Calculated properties

formula	system	method	remark	reacting Mo-N distance at the transition state [Å]	reacting N-Si distance at the transition state [Å]
amorphous Si3N4 with 4.3 NH2 and 4.3 NH per nm²	reaction [C4H11N]* + MoCl5 → [C4H11N]·MoCl5 at a full inhibitor layer of butylamine (bound by BuNH2 → C4H11N*; 1.7 per nm²), 1.16 nm² cell	r2SCAN+rVV10	an unconfirmed saddle; one patch of a glass that a learned potential made; the slab has a lower form	4.09	3.11